SiHF₃ on Pt(111)
functional: detailed balance with unit sticking on optB88-vdW//rev-vdW-DF2
remark: the same calculation in rev-vdW-DF2 missed its lab check on binding energies; some starts fell apart, so it may be short-lived
log10 of the desorption rate constant in s⁻¹ at 200 °C: 12.4
log10 of the desorption rate constant in s⁻¹ at 300 °C: 12.7
log10 of the desorption rate constant in s⁻¹ at 400 °C: 13.0

α-cristobalite SiO2(101) with 4.9 single silanols per nm², band of the antisymmetric Mo-Cl stretch of Cl bonded to Mo (one mode per cell) at the reacting site before the step O-MoCl4* + H2S → O-MoCl3(SH)* + HCl (earlier: MoCl5 binds at O-H and loses Cl as HCl), 1.6 nm² cell
functional: DFT (PBEsol)
remark: not checked against measurements
infrared intensity I_⊥ (per cell, field perpendicular to the surface plane): 0.8 km/mol

SiH3N(CH3)2 adsorbed on Si-terminated PtSi(011) (axes b < a < c) precovered with 3.8 N(CH3)2 per nm², 1.58 nm² cell
functional: optB88-vdW//rev-vdW-DF2
remark: the same calculation in rev-vdW-DF2 missed its lab check on clean surfaces
E_ads (negative if bound): -0.50 eV
adsorption energy relative to that on the clean surface (positive = destabilized): 0.93 eV

a free-standing (100) film of 6 cation layers cut from body-centred tetragonal (P42/mnm) GaN, indexed on a 5.5 × 5.5 × 3.2 Å cell, 2×1 cell, with 4 H2O taken up on each face per 35 Å² cell
functional: r2SCAN+rVV10
remark: not checked against measurements
mean bond length in cation plane 1 from each surface, averaged over both sides: 1.915 Å
mean bond length in cation plane 2 from each surface, averaged over both sides: 1.942 Å
mean bond length in cation plane 3 from each surface, averaged over both sides: 1.944 Å

single-layer WSe₂ nanosheet, one impact of a neutral 25 eV H atom, incident along the normal, aimed at a point 0.1 Å from the highest W atom, on a line that passes 1.84 Å from Se at the top and 1.87 Å from Se at the top, slab at 0 K, depths below the host's highest atom, negative above it
functional: r2SCAN molecular dynamics
remark: one trajectory, not a mean
instantaneous separation r between the projectile and its nearest neighbour at 0.1 fs: 3.15 Å
instantaneous separation r between the projectile and its nearest neighbour at 1 fs: 2.67 Å
instantaneous separation r between the projectile and its nearest neighbour at 1.9 fs: 2.25 Å
instantaneous separation r between the projectile and its nearest neighbour at 2.9 fs: 1.96 Å
instantaneous separation r between the projectile and its nearest neighbour at 3.8 fs: 1.71 Å
instantaneous separation r between the projectile and its nearest neighbour at 4.7 fs: 1.09 Å

(101̄1) cobalt metal surface (P6₃/mmc, hexagonal), unreconstructed, terrace ending in a close pair of planes
functional: r2SCAN+rVV10 on rescaled PBEsol geometries
remark: not checked against measurements
work function φ: 4.83 eV
observed: Co (phase not stated): work function 5 eV (clean surface in vacuum)

CH₃CH₂I* → CH₂CH₂I* + H* on Mo(110) precovered with 10.7 O/nm², 1.12 nm² cell
functional: r2SCAN+rVV10//rev-vdW-DF2
remark: not checked against measurements; the layer rearranges into a higher form than its reference, and a lower one may exist; the layer rearranges into a lower form than its reference; the layer has a lower arrangement that the search missed
reaction energy E_rxn, non-interacting separate adsorbates: 0.25 eV

Ni3Si (Pm-3m), Ga migration by the vacancy mechanism, on Ni's site, paired with a vacancy of Ni
functional: PBEsol on r2SCAN geometries
remark: not checked against measurements
solute–vacancy binding energy (positive = attractive): 0.21 eV

aqueous Al(NH₂)₂(NH₃)-NHAl(NH₂)₂(NH₃) + HF reaction (Al–N cleavage, AlN cluster model), 3 further explicit waters, etchant at 1 mol/L, a path on which the metal first binds the new group
functional: PBE0-D3(BJ)/SMD//B3LYP-D4
remark: this method missed its lab check; includes the metal's uptake of water; the metal may hold too few waters; forms with a further bridge, which can be much lower, were left out
ΔG of the reactant complex vs. separated reactants (25 °C): -249.2 kJ/mol
free energy of the Al–F bond-forming transition state TS1 relative to the isolated reactants at 25 °C: -198.5 kJ/mol
relative Gibbs energy ΔG of the intermediate (bond uncleaved, incoming non-water group bound to the metal, 25 °C, separated reactants as zero): -246.1 kJ/mol
Gibbs free energy change ΔG on going from the separated reactants to the second TS (Al–N scission) at 25 °C: -200.8 kJ/mol
G_rel of the product complex (25 °C, reference: infinitely separated reactants): -259.6 kJ/mol

amorphous In-Zn-O with In:Zn = 1:5, O atom (bonded to 4 Zn; 2.70 Å from the defect) at interstitial H (charge -1; as H on metal; nearest metals Zn at 1.7 Å, Zn at 1.7 Å, Zn at 1.9 Å, Zn at 3.1 Å and Zn at 3.2 Å)
functional: LAK on r2SCAN geometries
remark: such values missed their lab check; a learned potential made the glass; usually not the lowest form at this charge; the sign means little, as η is near 1
C_Q(¹⁷O): 2.35 MHz

H elimination from adsorbed SiH₄ to adsorbed SiH₃ on Si-terminated CoSi₂(111) carrying 4.0 Cp/nm², 1.49 nm² cell
functional: harmonic transition-state theory on RPBE//rev-vdW-DF2
remark: the layer has a lower arrangement that the search missed; the barrier may be too high, as the path starts above the reactants' lowest state; the saddle has no imaginary mode on a rigid slab; the layer rearranges into a higher form than its reference, and a lower one may exist; DFT didn't follow the whole path; the reactant is unbound in this method, so this means little
decadic logarithm of the forward rate coefficient in s⁻¹ at 200 °C: -1.5
decadic logarithm of the forward rate coefficient in s⁻¹ at 300 °C: 0.7
decadic logarithm of the forward rate coefficient in s⁻¹ at 400 °C: 2.3

beta-trisilicon tetranitride (P6₃/m, hexagonal), selenium on the nitrogen site (Se_N), charge -2, spin 1/2, on the N site with 3 Si at a mean 1.74 Å, about C1 symmetry, nucleus: Si with 3 N at 1.78 to 1.85 Å and 1 Si at 2.45 Å, 3.03 Å from the atom with the most spin
functional: PBEsol on HSE06 geometries
remark: this charge is never the stable one; the isotropic part lacks core polarization
²⁹Si Fermi contact term: -6.47 MHz
A_dip(²⁹Si) (A∥ = A_iso + 2A_dip): -8.02 MHz

NiSi2 (Fm-3m), dissolved Ir, rich limits set by the pure elements or spontaneous vacancies, ignoring other compounds
functional: RPBE on r2SCAN geometries
remark: not checked against measurements
activation energy for interstitial diffusion at equilibrium under Ni-rich conditions, referenced to the most stable site: 4.03 eV
activation energy for interstitial diffusion at equilibrium under Si-rich conditions, referenced to the most stable site: 4.76 eV

amorphous Ga-Zn-O with Ga:Zn = 1:1, O atom (bonded to 3 Ga; 4.00 Å from the defect) at interstitial H (charge +1; as a hydroxyl; nearest metals Zn at 2.3 Å, Zn at 2.4 Å, Zn at 2.4 Å, Zn at 2.6 Å and Ga at 3.6 Å)
functional: r2SCAN meta-GGA
remark: not checked against measurements; a learned potential made the glass; without the cell's charged background, about 0.2 eV higher per unit of positive charge; with the core hole its sign may differ
O 1s binding energy shift in the initial-state approximation, relative to the O mean in the pristine film: 0.07 eV
defect-induced initial-state shift in the O 1s binding energy of the same atom: -0.03 eV

niobium monophosphide (I4₁md, tetragonal), free-standing 0.66 nm thick (112) film, 6 atomic layers, unlike faces with the top one Nb-terminated, with 3.4 F atoms/nm² adsorbed in an ordered layer on the top face, 300 K, current along [11-1]
functional: PBEsol + non-self-consistent spin-orbit coupling on rescaled r2SCAN geometries
remark: not checked against measurements; functionals differ widely on its moments
width-normalised Sharvin conductance G_Sh/W: 2.41 G₀/nm
Sharvin conductance per unit cross section G_Sh/A: 0.286 ×10¹⁵ S/m²
(G_bal/A)/(G_bal/A)_bulk: 8.12
conductivity relative to bulk at the same constant relaxation time: 4.84
ballistic conductance ratio G/G_clean (same crystallographic direction): 0.769

zinc-blende gallium monoarsenide (F4̄3m, cubic), complex formed by carbon on the arsenic site and a gallium-on-arsenic antisite defect (C_As–Ga_As), charge -1, atom: As with 4 Ga at 2.45 to 2.51 Å, 3.9 Å from the defect
functional: r2SCAN meta-GGA
ground-state Bader charge of As: -0.68 e
shift in the QTAIM atomic charge of As from its value in the defect-free crystal: -0.01 e